Simulation summary

compound  system  theory  remark  result
amorphous SiO₂ with 4.1 OH per 100 Å² of surface  trichloro(cyclopentadienyl)hafnium adsorbed, 1.45 nm² surface unit cell  ωB97M-V//r2SCAN+rVV10  not checked against measurements; one patch of a glass that a learned potential made; the slab has a lower form  molecular adsorption energy (negative if bound) -1.29 eV
Mn at the Σ11 (113)[11̄0] symmetric tilt grain boundary of fcc Ir  Γ = 1/0.86 atoms/nm²  RPBE  the same calculation in r2SCAN missed its lab check  segregation energy from a substitutional site in bulk Ir (negative if bound) (most stable site) -0.07 eV
layered hexagonal (held flat) Al0.83Sc0.17N with Lu on 16.7% of the cation sites  stress-free, one quasi-random Al32Sc8Lu8N48 cell  r2SCAN  not checked against measurements  lattice constant a 3.460 Å; lattice constant c 4.378 Å
an isolated pair of neutral Tc and Ta atoms  lowest electronic state found  scalar-relativistic r2SCAN  -  energy of the next electron configuration found above the lowest (0.4 Å apart) 0.60 eV; energy of the next electron configuration found above the lowest (0.45 Å apart) 0.34 eV; energy of the next electron configuration found above the lowest (0.5 Å apart) 0.31 eV; energy of the next electron configuration found above the lowest (0.6 Å apart) 0.23 eV; energy of the next electron configuration found above the lowest (0.7 Å apart) 0.04 eV; energy of the next electron configuration found above the lowest (0.8 Å apart) 0.23 eV
gaseous BH(NHMe)2  name: bis(methylamino)borane  PBE0-D3(BJ)//ωB97X-D3(BJ)  -  vertical ionization energy 8.24 eV
clean W(110)  reaction SiH(NMe2)3 → SiH(NMe2)2* + NMe2* (SiH(NMe2)3 = tris(dimethylamino)silane) at a full inhibitor layer of butanethiol (bound by BuSH → C4H9* + S* + ½ H2; 2.7 per nm²), A = 1.48 nm², P = 10 Pa  transition-state theory on r2SCAN+rVV10  not checked against measurements; an unconfirmed saddle; the inhibitors move aside, over an unknown barrier; with estimated vibrations  log10 of the prefactor of the reaction from the adsorbed state in s⁻¹ (250 °C) 10.3; log10 of the rate constant of the reaction from the adsorbed state in s⁻¹ (250 °C) -15.2
clean Ru(0001)  reaction HfCp(OMe)3 → C8H13HfO3* + H* (by C-H scission; HfCp(OMe)3 = (cyclopentadienyl)trimethoxohafnium) at a full inhibitor layer of butanethiol (bound by BuSH → C4H9S* + ½ H2; 5.7 per nm²), 1.57 nm² surface unit cell  optB88-vdW//r2SCAN+rVV10  not checked against measurements; from a constrained structure, not a true saddle; the inhibitors move aside, over an unknown barrier  transition-state energy (relative to the separated reactants) 3.57 eV; activation barrier (from the adsorbed state) 4.28 eV; shift of the transition-state energy by the inhibitor (inhibited less uninhibited surface, each at its best site) 5.38 eV
SiH(ads) → H(ads) + Si(ads) on Mo(110) with 14.3 Si atoms per nm² preadsorbed  1.12 nm² surface supercell  harmonic transition-state theory on RPBE//rev-vdW-DF2  the surface itself rearranges  log10 of the forward rate constant in s⁻¹ (200 °C) 9.9; log10 of the forward rate constant in s⁻¹ (300 °C) 10.4; log10 of the forward rate constant in s⁻¹ (400 °C) 10.8